Simulation summary

According to r²SCAN, an O atom (bonded to 2 In and 1 Ga; 2.95 Å from the defect) at an O vacancy (charge 0; the missing O was bonded to 3 In and 1 Ga; nearest metals In at 2.1 Å, In at 2.1 Å, Ga at 2.2 Å, In at 2.4 Å and In at 2.6 Å) in amorphous InGaZnO_x (In/Ga/Zn molar ratio 3/1/1) (remark: not checked against measurements; a learned potential made the glass; it may ionize in a larger cell; with the core hole its sign may differ) has an O 1s binding energy shift in the initial-state approximation, relative to the O mean in the pristine film of 0.46 eV and a defect-induced initial-state shift in the O 1s binding energy of the same atom of 0.52 eV.
At the HSE level, Sc-doped wurtzite GaN with Sc on 12.5% of cation sites (stress-free, Ga₄₂Sc₆N₄₈ SQS supercell, one configuration) (remark: this method missed its lab check) shows a computed energy band gap (counting any defect levels) of 3.4 eV.
According to HSE, wurtzite GaN co-doped with Mg (6.25% of cation sites) and Mo (2.08% of cation sites) (stress-free, Ga₄₄Mg₃MoN₄₈ SQS supercell, one configuration) (remark: this method missed its lab check) has a computed energy band gap (counting any defect levels) of 2.2 eV.
At the HSE06-D3(BJ)//r²SCAN+rVV10 level, the reaction Sn* + HfCl4(g) → [1 Hf in Sn's place]* + SnCl4(g) at a top Sn atom (originally bonded to 5 O) on bare rutile SnO2(110) (1.29 nm² cell) (remark: not checked against measurements; sensitive to the slab's thickness) shows a reaction energy of the conversion of -1.18 eV.